Simulation summary

transition-state theory on HSE06-D3(BJ)//r²SCAN+rVV10 gives tetrakis(dimethylamido)molybdenum adsorbed on a full inhibitor layer of acetic acid (bound by AcOH + NH2* → C2H3O2* + NH3; 4.3 per nm²), less one molecule per cell, on a-Si3N4 surface bearing 4.3 NH2 groups and 4.3 NH groups per nm² (A = 1.16 nm², P = 10 Pa) (remark: not checked against measurements; one patch of a glass that a learned potential made; the slab has a lower form; with estimated vibrations) a log10 of the equilibrium fractional coverage by the intact molecule, ignoring reactions (250 °C) of -7.4.
TASK on r²SCAN geometries predicts that InAs:S (F-43m, N_S = 2.8×10²⁰ cm⁻³, 1.56% of As sites) (periodic impurity array (q = 0), undoped r2SCAN+rVV10 latt. params., w/o SOC) (remark: the same calculation in HSE06 missed its lab check) has a computed change in the band gap (undoped host with as many electrons in jellium) of -0.011 eV.
PBEsol ΔSCF on r²SCAN+rVV10 geometries predicts that a C atom (bonded to N and 2 C, and to Ir of the surface; one of 2 alike) of intact adsorbed benzotriazole on clean Ir(111) surface (adsorbate coverage of 0.98 per nm²) (remark: its lab check passed, but had no case like this) has a core-level C 1s binding energy (from the Fermi level, calibrated to one measured line) of 285.44 eV.
DFT (PBEsol) gives CaZrO3 perovskite ((111) film biaxially strained by -2%, P21/c structure, pseudo-cubic cell with a ≤ b ≤ c, single domain, clamped at constant strain, 0 K) (remark: not checked against measurements) a mean static permittivity of 35.3, a static permittivity normal to the film of 40.7, a static permittivity along a of 46.4, a static permittivity along b of 29.8 and a static permittivity along c of 29.8.
DFT (PBEsol) gives the band of the Si-H stretch of SiH bonded to three Si (one mode per cell) at the reacting site after the step GeH4(g) → GeH3* + H* (at two bonded surface atoms (bare Si and bare Si)) on otherwise H-saturated Si(110) surface (1.3 nm² surface cell) (remark: not checked against measurements; the product may have lower forms; rough, from few k-points) an infrared intensity (per cell, summed over both in-plane directions) of 47 km/mol.
vdW-DF2 gives CF3COOH on p(2×1)-O/W(110), 0.5 ML O in threefold hollows (undissociated, 0.88 molecules/nm²) (remark: not checked against measurements) an adsorption energy (negative if bound) of -0.61 eV.
RPBE on rescaled rev-vdW-DF2 geometries predicts that one ruthenium atom substituting for silicon in the uppermost plane of the silicon-terminated (112) face of tetragonal MoSi2 (Ru does not stay on-site when relaxed) (remark: the same calculation in rev-vdW-DF2 missed its lab check on pure metals) has a substitution energy (Ru taken from solid Ru, Si returned to solid Si) of 1.26 eV and a segregation energy (from the like site 4.4 Å deep, negative if this site is favored) of -1.16 eV.
transition-state theory on rev-vdW-DF2//r²SCAN+rVV10 gives the reaction O-H* + SiMe2(nBu)(NMe2) → O-SiMe2(nBu)* + HNMe2 (SiMe2(nBu)(NMe2) = butyl(dimethylamino)dimethylsilane) on a-HfO2 slab with 6.7 surface OH per nm² (A = 1.19 nm², P = 10 Pa) (remark: this method missed its lab check on sticking probabilities; crowded by its periodic images; one patch of a glass that a learned potential made) a Arrhenius activation energy of the reaction from the adsorbed state (250 °C) of 0.95 eV and a log10 of the rate constant of the reaction from the adsorbed state in s⁻¹ (250 °C) of 2.8.
r²SCAN with HSE06 band edges gives B replacing Zr in ordered Hf0.5Zr0.5O2 (Cmmm, No. 65) (using elemental reference phases for the atomic chemical potentials) (remark: not checked against measurements) a formation energy with Fermi level in mid gap of 5.99 eV and a most stable charge with Fermi level in mid gap of -1 e.
optB88-vdW on rev-vdW-DF2 geometries gives an ordered monolayer of the thiol C12H10S (R-SH → RS* + H*, R = biphenyl-4-yl, H* on a surface anion) on bare monoclinic WO3(001) (3.69 molecules per nm², 2 per cell) (remark: not checked against measurements; protons moved, so the layer isn't quite the equation's product) a reaction energy per molecule (from the uncoated surface and the gas, negative if favourable) of -1.74 eV.
rev-vdW-DF2 gives the band of the Si-O stretch of O bonded to Ga and Si (one mode per cell) at the reacting site after the step O-H* + GaMe3 → O-GaMe2* + CH4 on Q³ α-cristobalite SiO2(101) surface (4.9 SiOH nm⁻²) (1.6 nm² surface cell) (remark: the product may have lower forms) a mean length of the stretching bonds of 1.612 Å.
BEEF-vdW on rescaled rev-vdW-DF2 geometries gives inward diffusion of H at the Ru(10-10) surface (1.4 H atoms/nm², from its most stable site on the surface to that up to 2.15 Å deep) an overall barrier (without zero-point energy) of 1.13 eV.
HSE06 hybrid DFT gives Nb replacing Ga in β-gallium oxide (charge-state-specific ground-state geometry) (remark: not checked against measurements) a transition level above valence band (+2/+1) of 3.06 eV, a pressure coefficient of the transition level's height above the valence band (+2/+1) of 2 meV/GPa and a pressure coefficient of the transition level's depth below the conduction band (+2/+1) of 44 meV/GPa.
RPBE//rev-vdW-DF2 predicts that atomic I adsorbed on Al-terminated Al3Ti(110) (remark: the same calculation in rev-vdW-DF2 missed its lab check on binding energies) has a harmonic free energy of adsorption at 10 Pa (200 °C) of -1.33 eV, a harmonic free energy of adsorption at 10 Pa (300 °C) of -1.12 eV and a harmonic free energy of adsorption at 10 Pa (400 °C) of -0.92 eV.
LAK on r²SCAN geometries gives an In atom (with a share of the trapped electrons; neighbours O at 2.06, 2.25 and 2.33 Å; nearest metal In at 2.88 Å; 3.65 Å from the defect) at interstitial H (charge -1; as a hydroxyl; nearest metals Zn at 2.4 Å, Zn at 2.5 Å, In at 2.7 Å, Zn at 2.9 Å and Zn at 3.3 Å) in non-crystalline In–Ga–Zn oxide with [In]:[Ga]:[Zn] = 5:1:6 (remark: such values missed their lab check, which had only other elements; a learned potential made the glass; it may ionize in a larger cell; metals trap two of the electrons, and in HSE06 such forms are almost never as stable as charge +1) a quadrupole coupling C_Q of ¹¹⁵In of -343 MHz and a field-gradient asymmetry η of 0.31.
B2GP-PLYP-D3(BJ)//ωB97X-D3(BJ) gives gaseous BHI (name: hydridoiodoboron) (remark: not checked against measurements) a vertical ionization energy of 8.19 eV, a vertical electron affinity of 0.43 eV, an adiabatic electron affinity of 1.02 eV and an anion vertical detachment energy of 1.73 eV.